r2SCAN+rVV10 gives Al4Sb3As (P-43m) a phonon contribution to the Helmholtz free energy (T = 50 K) of 38 meV atom⁻¹, a phonon contribution to the Helmholtz free energy (T = 100 K) of 34 meV atom⁻¹, a phonon contribution to the Helmholtz free energy (T = 200 K) of 17 meV atom⁻¹, a phonon contribution to the Helmholtz free energy (T = 298 K) of -10 meV atom⁻¹, a phonon contribution to the Helmholtz free energy (T = 600 K) of -136 meV atom⁻¹ and a phonon contribution to the Helmholtz free energy (T = 1000 K) of -360 meV atom⁻¹.

r2SCAN with spin–orbit coupling gives n-type conduction in HfBe5 (P6/mmm, #191) (remark: The undoped crystal's own electrons and holes change the coefficient by 10 μV/K or more up to 10²¹ per cm³ at 300 K, up to 10²¹ at 600 K and up to 10²¹ at 900 K, and the second set's often at heavier doping and lower temperature too. Those values, of which some even have their sign reversed, hang on the overlap, and on giving electrons and holes the same relaxation time. HSE06 gives these bands no gap) a thermoelectric power at 900 K and a carrier density of 1e+18 cm⁻³ of 17 μV K⁻¹, a thermoelectric power at 900 K and a carrier density of 1e+19 cm⁻³ of 17 μV K⁻¹, a thermoelectric power at 900 K and a carrier density of 1e+20 cm⁻³ of 17 μV K⁻¹ and a thermoelectric power at 900 K and a carrier density of 1e+21 cm⁻³ of 12 μV K⁻¹.

r2SCAN meta-GGA gives ilmenite-type magnesium metagermanate a phonon contribution to the Helmholtz free energy (T = 50 K) of 79 meV atom⁻¹, a phonon contribution to the Helmholtz free energy (T = 100 K) of 79 meV atom⁻¹, a phonon contribution to the Helmholtz free energy (T = 200 K) of 74 meV atom⁻¹, a phonon contribution to the Helmholtz free energy (T = 298 K) of 63 meV atom⁻¹, a phonon contribution to the Helmholtz free energy (T = 600 K) of -4 meV atom⁻¹ and a phonon contribution to the Helmholtz free energy (T = 1000 K) of -148 meV atom⁻¹.

PBEsol with spin–orbit coupling gives W3Mo (Immm) an unscreened plasma frequency of 7.1 eV, an rms Fermi velocity of 0.83 ×10⁶ m/s, a sum of the spin-up and spin-down DOS at the Fermi energy of 0.44 per eV per atom, an electron-phonon interaction constant λel-ph of 0.29, a transport EPC parameter of 0.27 and a phonon energy at 50% of the integrated transport EPC strength λtr of 21 meV.

HSE06 with spin–orbit coupling gives holes in 2H-gallium antimonide a thermoelectric power at 600 K and a carrier density of 1e+18 cm⁻³ of 416 μV K⁻¹, a thermoelectric power at 600 K and a carrier density of 1e+19 cm⁻³ of 249 μV K⁻¹ and a thermoelectric power at 600 K and a carrier density of 1e+20 cm⁻³ of 119 μV K⁻¹.

r2SCAN meta-GGA gives SrZr4Se8 (R-3m, #166) a bulk resistivity at room temperature of 110.0 μΩ cm.

r2SCAN+rVV10 gives neodymium diselenide (NdSe2) (P2_1/c, #14) (at 300 K) a lattice thermal conductivity along the a axis within a single 100 nm grain of 1.8 W/m·K, a lattice contribution to the thermal conductivity along b within one grain of size 100 nm of 2.0 W/m·K and an intragrain lattice thermal conductivity along c for a grain size of 100 nm of 1.8 W/m·K.

HSE06 with spin–orbit coupling gives electrons in BaGe2S5 (Fd-3m) a thermoelectric power at 600 K and a carrier density of 1e+18 cm⁻³ of -674 μV K⁻¹, a thermoelectric power at 600 K and a carrier density of 1e+19 cm⁻³ of -476 μV K⁻¹, a thermoelectric power at 600 K and a carrier density of 1e+20 cm⁻³ of -279 μV K⁻¹ and a thermoelectric power at 600 K and a carrier density of 1e+21 cm⁻³ of -96 μV K⁻¹.